Calculated properties

non-crystalline InGaZnO₄ formed by cooling at 270 kelvin per picosecond, In atom (bonded to 6 O; 2.18 Å from the defect) at an O vacancy (charge +2; the missing O was bonded to 1 In and 2 Ga; nearest metals Ga at 2.1 Å, In at 2.2 Å, Ga at 2.4 Å, Zn at 3.0 Å and Ga at 3.0 Å)
functional: r2SCAN
remark: not checked against measurements; a learned potential made the glass; includes a lasting rearrangement of the glass; without the cell's charged background, about 0.2 eV higher per unit of positive charge; with the core hole its sign may differ
initial-state In 1s core-level binding energy shift relative to the In average in the defect-free film: 0.14 eV
initial-state In 1s core-level shift (CLS) from the same atom's binding energy in the pristine structure: -0.06 eV

wurtzite GaN, N–Al defect pair (Nᵢ–Al_{Ga}), charge 0, spin 1/2, about C1 symmetry, nucleus: Ga with 4 N at 1.91 to 1.96 Å, 4.42 Å from the atom with the most spin
functional: DD-PBE0 on HSE06 geometries
remark: the isotropic part lacks core polarization
gallium-69 contact hyperfine constant: 13.4 MHz
axial hyperfine coupling constant b of ⁶⁹Ga (with A∥ = a + 2b): 1.42 MHz

amorphous SiO2 with 4.1 OH per nm², H2O adsorbed on a full inhibitor layer of trimethoxy(propyl)silane (bound by Si(nPr)(OMe)3 + H* → SiC5H13O2* + CH4O; 2.8 per nm²), 1.45 nm² cell
functional: r2SCAN+rVV10
remark: one patch of a glass that a learned potential made; the slab has a lower form
d(H_ads–O_surf), shortest: 1.91 Å
net molecular charge in the adsorbed state (Bader partitioning): -0.02 e

In-Ga-Zn oxide (amorphous, 1:1:4 metal atomic ratio), H atom (of a hydroxyl; nearest O at 0.968 and 2.75 Å; its O has Ga at 1.94 Å (which has 5 O), Zn at 2.03 Å (4 O)) at interstitial H (charge +1; as a hydroxyl; nearest metals Ga at 2.5 Å, Zn at 2.5 Å, Zn at 2.6 Å, Zn at 2.7 Å and In at 2.8 Å)
functional: r2SCAN
remark: such values missed their lab check, which had only other elements; a learned potential made the glass
electric quadrupole coupling constant C_Q of the ²H nucleus: 0.297 MHz
electric field gradient asymmetry parameter: 0.06

hydroxylated m-HfO₂(1̄11) with terminal and bridging OH coverages of 2.3 and 2.3 nm⁻², surface Hf atom (bonded to 6 O, and to N of the adsorbate; 1.7 Å below the adsorbate-free surface's top heavy atom) beside the adsorbed product of the step O-H* + O-Hf(NEtMe)3* → (O)2Hf(NEtMe)2* + HNEtMe (earlier: Hf(NEtMe)4 binds at O-H and loses NEtMe as HNEtMe), θ = 0.76 nm⁻²
functional: r2SCAN on r2SCAN+rVV10 geometries
remark: the product may have lower forms
atoms-in-molecules (AIM) charge on Hf in the ground state: 2.64 e
Bader atomic charge q(Hf) in the core-hole final state, hole charge counted: 2.75 e

hydroxyl-covered α-Al₂O₃(0001) surface bearing 15.3 bridging OH groups nm⁻², reaction O-H* + Ru(EtCp)2 → O-Ru(EtCp)* + EtCpH (first ligand exchange), in-plane supercell area 1.37 nm²
functional: r2SCAN+rVV10
remark: this method missed its lab check on barriers; includes a rearrangement after desorption
overall energy barrier including desorption (largest rise from any state to a later one): 3.65 eV

chlorine-assisted abstraction N₂H₄* + Cl* → NH₂NH* + HCl* on Ru(0001) precovered with 6.9 Cl per nm², slab cell with a surface area of 1.02 nm²
functional: optB88-vdW//rev-vdW-DF2
remark: the same calculation in rev-vdW-DF2 missed its lab check on clean surfaces' barriers; the barrier may be too high, as the path starts above the reactants' lowest state
ΔE‡ from the separately adsorbed reactants: 1.47 eV

breakdown of MoO(OH)Cl₂ already adsorbed on molybdenum (111) into MoOCl₂* and OH*
functional: harmonic transition-state theory on r2SCAN+rVV10//rev-vdW-DF2
remark: the same calculation in rev-vdW-DF2 missed its lab check on barriers
200 °C forward rate constant, log10(k/s⁻¹): 8.1
300 °C forward rate constant, log10(k/s⁻¹): 9.1
400 °C forward rate constant, log10(k/s⁻¹): 9.7
log10 kb (s⁻¹ per site, unit coverages) at 300 °C: 7.9

Si3N4 (P63/m), β-Si3N4-type structure, in shear on (01-10) along [2-1-10], other stresses relaxed
functional: HSE06 on r2SCAN geometries
remark: the same calculation in r2SCAN missed its lab check
τ_ideal (est. at r2SCAN γ_peak): 21.0 GPa

clean p(2×2) Si(100) with tilted (buckled) surface dimers and adsorbed C₂H₆, non-dissociative adsorption, θ = 0.85 nm⁻²
functional: ωB97M-V//r2SCAN+rVV10
remark: the same calculation in r2SCAN+rVV10 missed its lab check
E_ads (negative for stable adsorption): -0.35 eV

Ta at the Σ11 (113)[1-10] symmetric tilt grain boundary in fcc Rh, one solute atom per 0.84 nm²
functional: r2SCAN
remark: not checked against measurements
solute segregation energy at the as-cleaved fracture surface, no redistribution to more stable sites, relative to a substitutional site in bulk Rh (negative means attraction to the surface): 0.01 eV

gas-phase dissociative ionization e⁻ + GaMe2Br → GaMe2⁺ + Br + 2 e⁻
functional: r2SCAN-D4//ωB97X-D3(BJ)
remark: not checked against measurements
thermodynamic threshold (T = 0 K): 10.13 eV